Simulation summary

compound	theory	remark	result
amorphous Hf29.7Si4.4O61.3N4.6	r2SCAN+rVV10	a learned potential made the glass	mean Z*_Hf 4.97 e; mean Z*_N -2.92 e; mean Z*_O -2.45 e; mean Z*_Si 3.46 e
amorphous germanium-tellurium-selenium (23 at.% Ge, 29 at.% Te and 48 at.% Se)	r2SCAN+rVV10	a learned potential made the glass	mass density 4.65 g/cm3
amorphous Zr50Bi40Nb10 oxide	r2SCAN+rVV10	a learned potential made the glass	mean Z*_Bi 4.23 e; mean Z*_Nb 5.77 e; mean Z*_O -2.64 e; mean Z*_Zr 5.23 e
amorphous Sb38Ge27S35	r2SCAN+rVV10	a learned potential made the glass; this method failed its lab check; its conductivities tend to be low	Allen–Feldman κ at 600 K 0.169 W/(m·K)
amorphous Sn-Ga-Zn-O (cation ratio Sn:Ga:Zn = 61:32:7)	r2SCAN+rVV10	a learned potential made the glass	mean Z*_Ga 3.10 e; mean Z*_O -2.06 e; mean Z*_Sn 4.10 e; mean Z*_Zn 2.25 e
amorphous Si-Mg-O (cation ratio Si:Mg = 65:35)	r2SCAN+rVV10	a learned potential made the glass; this method failed its lab check; its conductivities tend to be low	Allen–Feldman κ at 100 K 0.477 W/(m·K); Allen–Feldman κ at 150 K 0.681 W/(m·K); Allen–Feldman κ at 200 K 0.821 W/(m·K); Allen–Feldman κ at 250 K 0.920 W/(m·K); Allen–Feldman κ at 400 K 1.09 W/(m·K); Allen–Feldman κ at 500 K 1.15 W/(m·K)
amorphous cobalt-niobium-aluminum-silicon (58 at.% Co, 18 at.% Nb, 7 at.% Al and 17 at.% Si)	DFT (r2SCAN)	a learned potential made the glass	mass density 7.745 g/cm3; mean coordination number ⟨r⟩ 12.305; bond length (mean) 2.602 Å; E_form -0.164 eV per atom
amorphous Al-Ba-La-Si-O (cation ratio Al:Ba:La:Si = 34:30:28:8)	r2SCAN+rVV10	a learned potential made the glass	ε_∞ 3.32; static dielectric constant (electronic + ionic) 15.7
amorphous Ga-Sn-Zn-O (cation ratio Ga:Sn:Zn = 40:36:24)	r2SCAN+rVV10	a learned potential made the glass	mass density 5.92 g/cm3
amorphous germanium-silicon-selenium (31 at.% Ge, 38 at.% Si and 31 at.% Se)	r2SCAN+rVV10	a learned potential made the glass	harmonic specific heat at 100 K 0.229 J g⁻¹ K⁻¹; harmonic specific heat at 150 K 0.298 J g⁻¹ K⁻¹; harmonic specific heat at 200 K 0.341 J g⁻¹ K⁻¹; harmonic specific heat at 250 K 0.368 J g⁻¹ K⁻¹; harmonic specific heat at 300 K 0.385 J g⁻¹ K⁻¹; harmonic specific heat at 400 K 0.404 J g⁻¹ K⁻¹
amorphous tungsten-molybdenum (55 at.% W and 45 at.% Mo)	DFT (r2SCAN)	a learned potential made the glass; some cells are partly ordered; this method failed its lab check	total thermal conductivity (T = 100 K) 2.71 W/(m·K); total thermal conductivity (T = 150 K) 3.86 W/(m·K); total thermal conductivity (T = 200 K) 4.97 W/(m·K); total thermal conductivity (T = 250 K) 6.07 W/(m·K); total thermal conductivity (T = 400 K) 9.43 W/(m·K); total thermal conductivity (T = 500 K) 11.7 W/(m·K)
amorphous IGTO (In:Sn:Ga = 49:37:14)	r2SCAN+rVV10	a learned potential made the glass	mass density 6.562 g/cm3; modulus of elasticity 110.002 GPa; average number of nearest neighbors per cation 5.566; bond length (mean) 2.094 Å; E_form -1.795 eV per atom